First-principles data

Formula	Space group	Method	Result
La2Zr2O7 pyrochlore	-	harmonic phonons in HSE06 (as a correction to r2SCAN's)	average vibrational frequency calculated with the HSE06 hybrid functional 312.9 1/cm; HSE06 zero-point energy 58.2 meV per atom; lowest phonon frequency at cell-doubling wavevectors (HSE06, negative if imaginary) 48 1/cm; highest phonon frequency calculated with HSE06 757 1/cm
delafossite CuAlO2	R-3m	harmonic phonons in HSE06 (as a correction to r2SCAN's)	average vibrational frequency calculated with the HSE06 hybrid functional 417.5 1/cm; HSE06 zero-point energy 77.6 meV per atom; lowest phonon frequency at cell-doubling wavevectors (HSE06, negative if imaginary) 71 1/cm; highest phonon frequency calculated with HSE06 886 1/cm
Mg2CdZnS4	I-42m	harmonic phonons in HSE06 (as a correction to r2SCAN's)	average vibrational frequency calculated with the HSE06 hybrid functional 220 1/cm; HSE06 zero-point energy 40.9 meV per atom; lowest phonon frequency at cell-doubling wavevectors (HSE06, negative if imaginary) 55 1/cm; highest HSE06 phonon frequency 403 1/cm; HSE06-calculated single-axis √⟨u²⟩ of Zn at T = 0 K 0.04841 Å
orthorhombic ZnGeN2	-	harmonic phonons in HSE06 (as a correction to r2SCAN's)	average vibrational frequency calculated with the HSE06 hybrid functional 422.1 1/cm; HSE06 zero-point energy 78.5 meV per atom; lowest phonon frequency at cell-doubling wavevectors (HSE06, negative if imaginary) 99 1/cm; highest phonon frequency calculated with HSE06 839 1/cm